Q: What does MVS give for CClSb [#107] (remark: doubtful)?
A: The directionally averaged hole effective mass (harmonic mean) is 1.618 mₑ.

Task: estimate the bond-order (force field) result for Cd3Zn5Te8 [#160].
Answer: elastic constant C44 19.03 GPa, Poisson's ratio (Voigt–Reuss–Hill average) 0.328, longitudinal sound velocity vl (polycrystalline) 3.381 km s⁻¹, speed of sound (shear waves, polycrystal) 1.713 km s⁻¹ and elastic-constant Debye temperature TD 184.5 K